Calculated properties

With r2SCAN, we obtain for an O atom (bonded to 2 In and 2 Zn at 1.98 to 2.24 Å) in amorphous InGaZnO4 (cooled at 3 K/ps) (defect-free, quenched sample 2) (remark: such values missed their lab check; a learned potential made the glass) a quadrupole coupling C_Q of ¹⁷O of -2.24 MHz and a field-gradient asymmetry η of 0.76.